When LuInF6 (R-3, rhombohedral) is calculated with the learned potential PET-MAD (at r2SCAN's structures), the formation energy calculated with a machine-learned force field (MLFF) is -3.589 eV atom⁻¹, the energy above the convex hull of other compositions from a machine-learning potential is 25 meV atom⁻¹ and the MLIP pressure at the DFT cell is -0.8 GPa.
We ran the learned potential PET-MAD (at r2SCAN's structures) on SrRu2Sb2 (I4/mmm, tetragonal) and found that its formation energy calculated with a machine-learned force field (MLFF) is -0.496 eV atom⁻¹, its energy in excess of the mixture or the other attempt from a machine-learned interatomic potential is 52 meV atom⁻¹ and its MLIP pressure at the DFT cell is 0.3 GPa.